First-principles data

1. Al at the Σ5 (001) twist GB in fcc Rh, one segregated atom for every 0.72 nm² of boundary: RPBE (remark: the same calculation in r2SCAN missed its lab check) E_seg at the most favorable segregation site, relative to a substitutional site in bulk Rh (negative if bound) -0.14 eV